Zr₃Al₂O(1 1 1) surface (space group P4₁32) (top layer 3 Zr, then 3 Al) was studied in r2SCAN, where its electron work function equals 3.60 eV.

The La–La complex (LaHf–LaZr) in HfZrO₄ (space group Pc) (alloy in an ordered configuration) was studied in PBE0 (remark: the host may rearrange around La_Hf–La_Zr(+2); the host may rearrange around La_Hf–La_Zr(+1)), where its (+/2+) level relative to the valence band maximum equals 0.90 eV.

Within r2SCAN, CaMg₂Au(0 0 1) surface (space group Cmcm) (top layer Mg, then CaAu) is found to have an E_surf of 0.86 J m⁻².

A random mixed crystal of LaIn₀.₈₇₅Sc₀.₁₂₅O₃ (space group Pnma) was studied in r2SCAN, where its alloy formation energy relative to the end members equals 0.4 meV/atom, its mixing enthalpy interaction parameter equals 0.017 eV per shared site, its ρ_calc equals 6.96 g/cm³ and its deviation from Vegard's law, (V − V_Vegard)/V_Vegard equals 0.0 %.

BaAg₂In₅(1 0 0) surface (space group Immm) (top layer BaAg₂In₅, then BaAg₂In₅) was studied in r2SCAN, where its electron work function equals 3.85 eV.

The Mg–O complex (MgAl–ON) in wurtzite AlN (space group P6₃mc) was studied in HSE06 (remark: at or just beyond a band edge in HSE06), where its (2-/0) level relative to the valence band maximum equals 5.85 eV and its (2-/0) level's depth below the conduction band minimum equals -0.25 eV.

YRu₂RhB₂(0 0 1) surface (space group Cmmm) (top layer half a layer of YB₂, then Ru₂Rh) was studied in r2SCAN, where its scalar surface stress ½ Tr f (positive if tensile) equals 0.3 N/m.

Within r2SCAN+rVV10 with HSE06 band edges, Sn vacancy in SnGeTe2 (space group R3m) (in the growth that favours it most) (remark: Its formation energy is below zero at every Fermi level, so either the crystal takes up this defect in bulk, or a competing phase that would limit it isn't listed) is found to have a defect formation enthalpy with the Fermi energy at midgap of -0.51 eV.